Simulation summary

We ran r2SCAN + SOC on Fe2 Pd5 Pt5 (space group C2/m) and found that its orbital magnetic moment of iron with spins along [403] is 0.077 μ_B and its Fe orbital moment for magnetization along [−0.12 0 1] is 0.074 μ_B.
We ran r2SCAN + SOC on Ni2Rh4Zn (space group C2/m) and found that its Ni orbital moment for magnetization along [1 0 −0.56] is 0.059 μ_B.
When Li3 Mn1 O6 Rh1 (space group C2) is calculated with r2SCAN + SOC, the Mn orbital moment for magnetization along [1 0 0.82] is -0.019 μ_B.
When InCr3Se3 (space group P63/m) is calculated with r2SCAN + SOC, the μ_orb of Se (spins ∥ c) is 0.003 μ_B and the Se orbital moment for magnetization along [−0.10 1 0] is -0.001 μ_B.